According to revPBE, a (010)-oriented slab of ZrSi (with a thickness of about 10 Å) (remark: doubtful) has a mean density of states in a window of roughly ±0.2 eV centred on E_F of 0.372 states/eV per atom.

According to DFT-PBEsol, orthorhombic TiWSi₄ (Amm2) has a mean density of states in a window of roughly ±0.2 eV centred on E_F of 0.534 states/eV per atom.

At the DFT (LDA) level, a (110) film of YPtCd (about 8 Å thick, with Hg for the outermost Cd) shows a mean density of states in a window of roughly ±0.2 eV centred on E_F of 0.638 states/eV per atom.

At the r2SCAN+SOC level, the (001) surface of CoWP (Pnma) (6.7 Å film) shows a mean density of states in a window of roughly ±0.2 eV centred on E_F of 0.592 states/eV per atom.

At the DFT-PBE level, a (100)-oriented tetragonal BaCuRuAs₂ surface (I4̄m2) (t_film = 6.2 Å) shows a mean density of states in a window of roughly ±0.2 eV centred on E_F of 0.429 states/eV per atom.

At the DFT-PBEsol level, a (112̄0)-oriented trigonal TiNbC surface (P3m1) (t_film = 6.1 Å) shows a mean density of states in a window of roughly ±0.2 eV centred on E_F of 0.852 states/eV per atom.

According to DFT-PBE, a (110)-oriented tetragonal Ta₅As₄ surface (I4/m) (t_film = 13.8 Å) has a mean density of states in a window of roughly ±0.2 eV centred on E_F of 0.429 states/eV per atom.

At the DFT-PBEsol level, a (100)-oriented slab of SiO₂ (about 10 Å thick, with selenium in place of the outermost oxygen) shows a mean density of states in a window of roughly ±0.2 eV centred on E_F of 0.070 states/eV per atom.

At the DFT-PBE level, a (100)-oriented slab of TiAl₃ (about 10 Å thick, with cobalt in place of the outermost aluminum) shows a mean density of states in a window of roughly ±0.2 eV centred on E_F of 0.952 states/eV per atom, a spin polarization around the Fermi energy of -3.83 % and a highest spin moment of any atom of 0.352 μ_B.

At the DFT (LDA) level, a (010)-oriented orthorhombic VTaNbC₃ surface (Imm2) (t_film = 8.7 Å) shows a mean density of states in a window of roughly ±0.2 eV centred on E_F of 0.453 states/eV per atom.

At the DFT-PBE level, a (100)-oriented slab of ordered Sn₀.₅Si₀.₅ (with a thickness of about 11 Å) shows a mean density of states in a window of roughly ±0.2 eV centred on E_F of 0.429 states/eV per atom.

At the DFT-PBEsol level, the (010) surface of W2GeSi3 (Cmmm) (7.9 Å film) shows a mean density of states in a window of roughly ±0.2 eV centred on E_F of 0.566 states/eV per atom.

According to optB88-vdW, a (112̄0)-oriented hexagonal NiFe surface (P6̄m2) (t_film = 4.9 Å) (remark: doubtful) has a mean density of states in a window of roughly ±0.2 eV centred on E_F of 1.000 states/eV per atom and a spin polarization around the Fermi energy of -66.11 %.

According to DFT-PBEsol, a (0001)-oriented hexagonal Pt₂Si₃ surface (P6₃/mmc) (t_film = 18.2 Å) has a mean density of states in a window of roughly ±0.2 eV centred on E_F of 0.316 states/eV per atom.

At the DFT (LDA) level, a (112̄0)-oriented trigonal Ge₃C surface (P3m1) (t_film = 5.4 Å) shows a mean density of states in a window of roughly ±0.2 eV centred on E_F of 0.178 states/eV per atom.

At the DFT-PBE level, a (110)-oriented B2 NiAl surface (Pm3̄m) (t_film = 16.4 Å) shows a mean density of states in a window of roughly ±0.2 eV centred on E_F of 0.491 states/eV per atom.